First-principles data

formula	symmetry	system	method	result
PbSn3Au2Sr3	No. 8	-	r2SCAN	Poisson's ratio (Hill) 0.314; longitudinal wave velocity of the polycrystalline aggregate 3.046 km s⁻¹; v_t (polycrystal) 1.587 km s⁻¹; θ_D from the mean sound velocity 170.7 K
Mg3CuAl3Ge2	P31m	neutral Mg interstitial, 27-atom cell	r2SCAN	density of states within about 0.4 eV of the Fermi energy 0.236 states/eV per atom
Al2Ni4TiSc	No. 123	Cd on the Al site (CdAl) (14-fold site), sublattice concentration 1/8	BEEF-vdW	density of states within about 0.4 eV of the Fermi energy 0.689 states/eV per atom
AlInMgTe4	No. 82	Hf on the In site (HfIn), sublattice concentration 1/5	r2SCAN	lattice constant a 6.230 Å; unit cell dimension c 12.41 Å; avg. dopant–NN distance (4 neighbors) 2.775 Å; ΔV_atom/V_atom 0.333 %